Computed values

SiClI₃* → SiI₃* + Cl* on the Si-terminated CoSi₂(111) surface by rev-vdW-DF2 → transition-state Cl–Si bond length for the bond being broken 2.57 Å, absolute value of the transition-state imaginary frequency, frozen slab 101 1/cm, q_Bader(ads) at the TS -0.55 e, ZPE(TS) − ZPE(reactant state) -0.04 eV